{"formula": "Ba₂BiZnO₆", "sg": "Fm-3m, no. 225", "xc": "DFT (r2SCAN)", "position of the reflectivity dip [nm]": 660, "R at the reflectance dip [%]": 8}
{"formula": "ErPtSn", "sg": "P-62m", "xc": "DFT (r2SCAN)", "position of the reflectivity dip [nm]": 450, "R at the reflectance dip [%]": 40}
{"formula": "NbNiRhIn", "sg": "F-43m, no. 216", "xc": "DFT (r2SCAN)", "position of the reflectivity dip [nm]": 570, "R at the reflectance dip [%]": 47}
{"formula": "Sc₂MnPd", "sg": "P4/mmm, no. 123", "xc": "DFT (r2SCAN)", "position of the reflectivity dip [nm]": 420, "R at the reflectance dip [%]": 31}